Simulation summary

With r²SCAN, we obtain for AlCTi₃ (Pm-3m, cubic) a formation enthalpy of -0.70 eV/atom.